Calculated properties

At the DFT-r2SCAN level, a GaCa3O(100) slab [Pm-3m, cubic] (CaGa-terminated, with Ca2O beneath) shows a work function φ of 2.80 eV.

At the DFT-r2SCAN level, the (100) surface of EuIrAl4Si2 [P4/mmm] (ending in EuIrAl2 over Al2Si2) shows a work function φ of 4.00 eV.

According to DFT-r2SCAN, a FeZrP(100) slab [Pnma, orthorhombic] (Fe-terminated, with P beneath) has a work function φ of 4.13 eV.

According to DFT-r2SCAN, the (100) surface of CuIn2PS2 [I-4m2] (ending in CuIn2PS2 over CuIn2PS2) has a work function φ of 4.49 eV.